Within rev-vdW-DF2, the reaction AlH(Cp)* → Al(Cp)* + H* on Al-terminated RuAl(100) (remark: this method puts whole depositions too far uphill) is found to have a reaction energy for separately adsorbed reactants and products of 0.59 eV.

The reaction O-H* + Ru(cymene)(chd) → O-Ru(cymene)(chd·H)* (Ru(cymene)(chd) = (1,3-cyclohexadiene)(p-cymene)ruthenium) on methylated a-SiO$_2$ slab modeling SiOCH, bearing 2.8 Si-CH$_3$ groups and 1.4 OH groups per nm² (lateral cell area: 1.45 nm²) was studied in r²SCAN+rVV10 (remark: not checked against measurements; one patch of a glass that a learned potential made; the slab may have a lower form), where its reaction energy to the adsorbed products, relative to the separated reactants equals -0.70 eV.

Within rev-vdW-DF2, the reaction MoCl4* + SiH3* → MoCl3* + SiH3Cl* on Si-terminated hexagonal MoSi2(10-11) (remark: this method puts whole depositions too far uphill; the surface itself rearranges) is found to have a reaction energy for separately adsorbed reactants and products of -0.03 eV.

c-[CCHCHCHCHCH]* + O* → c-[CCCHCHCHCH]* + OH* on Mo(110) was studied in r²SCAN+rVV10//rev-vdW-DF2 (remark: not checked against measurements), where its reaction energy for separately adsorbed reactants and products equals 0.79 eV.

Within rev-vdW-DF2, RuSi(110) (CsCl type, Ru/Si-terminated): cyclo[C(CH$_2$CH$_3$)(SiH$_2$)CHCHCHCH]* → cyclo[C(CH$_2$CH$_3$)(SiH)CHCHCHCH]* + H* (remark: not checked against measurements) is found to have a reaction energy for separately adsorbed reactants and products of 0.18 eV.

Within HSE06-D3(BJ)//r²SCAN+rVV10, the reaction O-H* + SiH3Cl → O-SiH2Cl* + H2 on amorphous Al$_2$O$_3$ surface bearing 7.2 OH groups per nm² (lateral cell area: 1.11 nm²) (remark: not checked against measurements; one patch of a glass that a learned potential made; other bonds change too; the slab has a lower form) is found to have a reaction energy to the adsorbed products, relative to the separated reactants of -1.28 eV, a reaction energy to the fully separated products, referenced to the separated reactants of -1.20 eV and a desorption energy of the gaseous by-product of 0.08 eV.

The reaction [C4H10N]* + HfCl4 → Cl* + [C4H10N]HfCl3 at a full inhibitor layer of butylamine (bound by BuNH2 → C4H10N* + ½ H2; 6.1 per nm²), less one molecule per cell, on bare Cu(111) (1.48 nm² cell) was studied in r²SCAN+rVV10 (remark: not checked against measurements), where its reaction energy to the adsorbed products, relative to the separated reactants equals -1.03 eV and its reaction energy to the fully separated products, referenced to the separated reactants equals -0.25 eV.

the reaction HCl* + O* → OH* + Cl* on Mo/N-terminated β-Mo2N(001) was studied in RPBE//rev-vdW-DF2 (remark: not checked against measurements), where its reaction energy for separately adsorbed reactants and products equals -1.57 eV.

Within r²SCAN+rVV10, the reaction Cl* + H* → HCl(g) (recombinative desorption) at neighbouring atoms of two dimers in one row (Ge-Cl and Ge-H) on otherwise clean Si0.5Ge0.5(001)-2×1, strained to the lattice of Si (−2.0%) (2.36 nm² cell) (remark: not checked against measurements; one random arrangement of the alloy) is found to have an E$_{rxn}$ to fully separated products of 1.73 eV, a reaction energy with products still adsorbed of 1.29 eV and a desorption energy of the gaseous product of 0.43 eV.

Within rev-vdW-DF2, the reaction Ru(C6H6)(chd)* + O* → Ru(cyclo[CH2CHCHCHCHCH])(C6H6)* + OH* on Ru(0001) (chd: 1,3-cyclohexadiene) (remark: this method puts whole depositions too far uphill) is found to have a reaction energy for separately adsorbed reactants and products of -1.81 eV.

Within rev-vdW-DF2//r²SCAN+rVV10, the reaction Ru(EtCp)2 → Ru(EtCp)* + EtCp* (Ru(EtCp)2 = bis(ethylcyclopentadienyl)ruthenium) at a full inhibitor layer of bis(dimethylamino)dimethylsilane (bound by SiMe2(NMe2)2 → SiC4H12N* + C2H6N*; 1.3 per nm²) on bare W(110) slab (lateral cell area: 1.48 nm²) (remark: not checked against measurements; the inhibitors move aside, over an unknown barrier) is found to have a reaction energy to the adsorbed products, relative to the separated reactants of 0.63 eV.

Within r²SCAN+rVV10//rev-vdW-DF2, the dissociation of adsorbed AlH(CH$_2$CHCH$_2$) into adsorbed Al(CH$_2$CHCH$_2$) and H on the Al/Co-terminated CoAl(110) surface (remark: this method puts whole depositions too far uphill; the slab's lower magnetic state isn't used) is found to have a reaction energy for separately adsorbed reactants and products of -0.51 eV.

Within r²SCAN+rVV10//rev-vdW-DF2, the step in which adsorbed CH$_2$CH(O)CHC and adsorbed O react to give adsorbed CHCH(O)CHC and adsorbed OH on Ir(111) (remark: not checked against measurements) is found to have a reaction energy for separately adsorbed reactants and products of 0.63 eV.

Within optB88-vdW//rev-vdW-DF2, Al(C$_2$H$_5$)$_2$(CH$_3$)* dissociation to Al(C$_2$H$_5$)$_2$* + CH$_3$* on Al$_3$Ti(110)-Al (remark: this method puts whole depositions too far uphill) is found to have a reaction energy for separately adsorbed reactants and products of -0.16 eV.

the elementary step *SiH$_3$N(C(CH$_3$)(NCH(CH$_3$)$_2$))(CH(CH$_3$)$_2$) → *SiH$_2$N(C(CH$_3$)(NCH(CH$_3$)$_2$))(CH(CH$_3$)$_2$) + *H on the Ni/Si termination of NiSi(111) was studied in optB88-vdW//rev-vdW-DF2 (remark: not checked against measurements), where its reaction energy for separately adsorbed reactants and products equals -1.36 eV.

The reaction RuO4 → RuO3* + O* at a full inhibitor layer of HCOOH (bound by HCOOH → CHO2* + ½ H2; 5.6 per nm²) on clean (100)-oriented TiN surface (lateral cell area: 1.78 nm²) was studied in optB88-vdW//r²SCAN+rVV10 (remark: not checked against measurements; a product has no bond to the surface, and might desorb), where its reaction energy to the adsorbed products, relative to the separated reactants equals -0.17 eV.

Within rev-vdW-DF2, the dissociation of adsorbed CH$_3$CC into adsorbed CH$_2$CC and H on the Al/Ir-terminated IrAl(110) surface (remark: not checked against measurements) is found to have a reaction energy for separately adsorbed reactants and products of 0.10 eV.

Within RPBE//rev-vdW-DF2, *CH$_3$NH$_2$ → *CH$_3$NH + *H on t-WSi$_2$(112) (tetragonal phase, Si-terminated) (remark: not checked against measurements) is found to have a reaction energy for separately adsorbed reactants and products of -0.58 eV.

Within RPBE//rev-vdW-DF2, the reaction Al(CH3)* → Al* + CH3* on Al/Sc-terminated Al3Sc(111) precovered with 13.8 Al per nm² (simulation cell of 1.16 nm² in the surface plane) (remark: this method puts whole depositions too far uphill) is found to have a reaction energy for separately adsorbed reactants and products of 0.60 eV.

Within optB88-vdW//r²SCAN+rVV10, the reaction Ru(EtCp)2 → C14H17Ru* + H* (by C-H scission; Ru(EtCp)2 = bis(ethylcyclopentadienyl)ruthenium) on amorphous WO3 with 4.1 OH per nm² (a model of tungsten's native oxide) (1.46 nm² cell) (remark: not checked against measurements; one patch of a glass that a learned potential made) is found to have a reaction energy to the adsorbed products, relative to the separated reactants of 0.17 eV.

Within ωB97M-V//r²SCAN+rVV10, the reaction O-H* + HfCl4 → O-HfCl3* + HCl at a full inhibitor layer of (dimethylamino)trimethylsilane (bound by SiMe3(NMe2) + H* → SiC3H9* + C2H7N; 2.0 per nm²), less one molecule per cell, on β-Si$_3$N$_4$(0001) slab carrying 6.0 OH and 6.0 NH surface groups per nm² (lateral cell area: 1.50 nm²) (remark: not checked against measurements; the slab has a lower form) is found to have a reaction energy to the fully separated products, referenced to the separated reactants of -0.34 eV.

H transfer from adsorbed NH$_3$ to adsorbed acac, giving Hacac* + NH$_2$*, on Rh(211) (Hacac: acetylacetone (enol), acac: acetylacetonate) was studied in rev-vdW-DF2 (remark: not checked against measurements), where its reaction energy for separately adsorbed reactants and products equals -0.10 eV.

Within RPBE//rev-vdW-DF2, the surface reaction SiHBr$_3$(ads) → SiHBr$_2$(ads) + Br(ads) on C49-TiSi$_2$(021) with Si termination (lattice parameters a < c < b) (remark: not checked against measurements) is found to have a reaction energy for separately adsorbed reactants and products of -0.89 eV.

Within RPBE//rev-vdW-DF2, the H-transfer step from adsorbed CH$_2$CH$_2$OH to the Co(0001) surface, CH$_2$CH$_2$OH* → CHCH$_2$OH* + H* (remark: not checked against measurements) is found to have a reaction energy for separately adsorbed reactants and products of -0.05 eV.